DFT results

## AgCu2GaS4 (Pmn2_1), -3% uniaxial strain along [001], other dimensions held
PBEsol+SOC results
density of states within about 0.4 eV of the Fermi level: 0.654 states/eV per atom

## Mn3Co3Pt2Ni2 (P4mm)
DFT-PBEsol results
volume: 12.2 Å³/atom

## Sr3Ca3As4P2 (P-62m)
MS-B86bl results
formation energy: -1.11 eV/atom

## IrTl2PO8 (Cmmm)
MACE-MPA-0 (machine-learned potential) results
volume: 12.5 Å³/atom

## Ti5Cu7 (P-3m1)
EAM (force field) results
elastic constant C44: 24.39 GPa
Poisson's ratio (Hill average): 0.353
longitudinal speed of sound in a polycrystal: 4.982 km/s
transverse speed of sound in a polycrystal: 2.372 km/s
elastic Debye temperature: 329.0 K

## Pb4MgSe2Te3 (I4mm)
DFT-PBEsol results
elastic constant C13: 9.72 GPa
elastic constant C33: 115.6 GPa
elastic constant C44: 9.72 GPa
Poisson's ratio (Hill average): 0.285
longitudinal speed of sound in a polycrystal: 3.154 km/s
transverse speed of sound in a polycrystal: 1.729 km/s

## Pb3SiO5 (I4/mcm)
DFT-r2SCAN results
volume: 14.9 Å³/atom

## Ti5Pb (Cmmm)
DFT-r2SCAN results
density of states within about 0.2 eV of the Fermi level: 1.124 states/eV per atom